cubic lead titanium oxide by HSE12 → lowest optical phonon at the zone centre (negative if imaginary) -177.3 cm⁻¹
monoclinic Ag2Al (P21/m, #11) by r²SCAN → lowest optical phonon at the zone centre (negative if imaginary) 57.16 cm⁻¹
rhombohedral LaYSeS (R3m, #160) by HSE → lowest optical phonon at the zone centre (negative if imaginary) 121.5 cm⁻¹
rhombohedral ordered Sc0.2Ga0.4Al0.4N (R3m, #160), (0001) biaxial strain, ε = +0.5% by HSE → lowest optical phonon at the zone centre (negative if imaginary) 69.46 cm⁻¹
D022 VPd3 by GGA-PBEsol → lowest optical phonon at the zone centre (negative if imaginary) 151.0 cm⁻¹
tetragonal CuScCl4 (I-4, #82) by HSE → lowest optical phonon at the zone centre (negative if imaginary) 47.75 cm⁻¹
rhombohedral ordered In0.4Al0.6P0.8Sb0.2 (R3m, #160) by HSE → lowest optical phonon at the zone centre (negative if imaginary) 44.38 cm⁻¹
Cu2CdSiS2Te2 (C2) by r²SCAN → lowest optical phonon at the zone centre (negative if imaginary) 53.11 cm⁻¹
orthorhombic Hf2AlSi2 (Immm, #71) by r²SCAN → lowest optical phonon at the zone centre (negative if imaginary) 93.48 cm⁻¹
orthorhombic ordered Hg0.8Zn0.2Se0.4Te0.6 (Imm2, #44), sheared by +4.5% between the [001] and [010] axes by Stillinger-Weber (force field) → lowest optical phonon at the zone centre (negative if imaginary) 32.76 cm⁻¹
trigonal HfMn2O6 (P-31m, #162) by r²SCAN (remark: not the ground state) → lowest optical phonon at the zone centre (negative if imaginary) 175.5 cm⁻¹
monoclinic ordered BeSiP0.5Sb1.5 (C2, #5) by HSE → lowest optical phonon at the zone centre (negative if imaginary) 96.96 cm⁻¹
Al4P3As (Amm2) by GGA-PBEsol → lowest optical phonon at the zone centre (negative if imaginary) 81.28 cm⁻¹, mean electronic relative permittivity 8.620, mean lattice thermal conductivity at 300 K 45.55 W/(m K), mean lattice thermal conductivity at 300 K with a single isotope of each element 45.55 W/(m K), long-wavelength refractive index (mean over directions) 2.936
Sc4In2YN7 (R3m) by GGA-PBEsol → lowest optical phonon at the zone centre (negative if imaginary) 67.21 cm⁻¹, mean electronic relative permittivity 9.858, mean lattice thermal conductivity at 300 K 9.774 W/(m K), lattice thermal conductivity across the c axis at 300 K 11.15 W/(m K), lattice thermal conductivity along the c axis at 300 K 7.021 W/(m K), mean lattice thermal conductivity at 300 K with a single isotope of each element 9.780 W/(m K)
orthorhombic ReIr5 (Cmmm, #65), (001) biaxial strain, ε = +3% by r²SCAN → lowest optical phonon at the zone centre (negative if imaginary) 63.35 cm⁻¹
tetragonal V2Mn (I4/mmm, #139), (110) biaxial strain, ε = -0.5% by r²SCAN → lowest optical phonon at the zone centre (negative if imaginary) 232.8 cm⁻¹
stannite Cu2HgGeS4, sheared by +3.38% between the [001] and [110] axes by optPBE-vdW → lowest optical phonon at the zone centre (negative if imaginary) 39.22 cm⁻¹
tetragonal ZrTa7 (P4/mmm, #123) by GGA-PBEsol → lowest optical phonon at the zone centre (negative if imaginary) 71.13 cm⁻¹
trigonal MgCa2F6 (P-31m, #162), +3% uniaxial deformation along [0001], cell otherwise fixed by r²SCAN → lowest optical phonon at the zone centre (negative if imaginary) -54.40 cm⁻¹, mean electronic relative permittivity 2.057, long-wavelength refractive index (mean over directions) 1.434, birefringence (extraordinary less ordinary index) -0.037
WC-type zirconium monosulfide, (10-10) biaxial strain, ε = -2% by r²SCAN → lowest optical phonon at the zone centre (negative if imaginary) 325.5 cm⁻¹
Hf6NiGe2 (P-62m), +1% uniaxial strain along [0001], other dimensions held by GGA-PBEsol → lowest optical phonon at the zone centre (negative if imaginary) 97.42 cm⁻¹
tetragonal Ti2Ag (I4/mmm, #139) by GGA-PBEsol → lowest optical phonon at the zone centre (negative if imaginary) 131.6 cm⁻¹
tetragonal TaMnRh2 (P4/mmm, #123) by MACE-MPA-0 (machine-learned potential) → lowest optical phonon at the zone centre (negative if imaginary) 105.3 cm⁻¹
trigonal SnGe5Se5Te (P3m1, #156), at 1 gigapascals by r²SCAN → lowest optical phonon at the zone centre (negative if imaginary) 32.22 cm⁻¹
cubic LiAlC (F-43m, #216) by GGA-PBEsol → lowest optical phonon at the zone centre (negative if imaginary) 533.2 cm⁻¹, mean electronic relative permittivity 7.330, mean lattice thermal conductivity at 300 K 40.31 W/(m K), mean lattice thermal conductivity at 300 K with a single isotope of each element 40.66 W/(m K), long-wavelength refractive index (mean over directions) 2.707, birefringence (extraordinary less ordinary index) 0.000
chalcopyrite silver aluminum diselenide by r²SCAN → lowest optical phonon at the zone centre (negative if imaginary) 27.73 cm⁻¹, mean electronic relative permittivity 6.099, long-wavelength refractive index (mean over directions) 2.470; vs expt.: refractive index 2.47 (chalcopyrite)
orthorhombic Cu2ZnSiS2Se2 (Fmm2, #42), at 6 gigapascals by SevenNet-l3i5 (machine-learned potential) → lowest optical phonon at the zone centre (negative if imaginary) 58.42 cm⁻¹
tetragonal Y2SbSe (P4/mmm, #123) by GGA-PBEsol → lowest optical phonon at the zone centre (negative if imaginary) 65.69 cm⁻¹
monoclinic magnesium metastannate (P21/m, #11), -2.4% uniaxial deformation along [010], cell otherwise fixed by rigid-ion Morse (force field) → lowest optical phonon at the zone centre (negative if imaginary) 98.97 cm⁻¹
purple plague (AuAl2) (Fm-3m), -1% biaxial strain in the (111) plane by GGA-PBEsol → lowest optical phonon at the zone centre (negative if imaginary) 232.4 cm⁻¹
orthorhombic K2SrCdBiSb (I212121, #24) by GGA-PBEsol → lowest optical phonon at the zone centre (negative if imaginary) 43.98 cm⁻¹
tetragonal AlHf4N4 (I4/m, #87) by GGA-PBEsol → lowest optical phonon at the zone centre (negative if imaginary) 126.8 cm⁻¹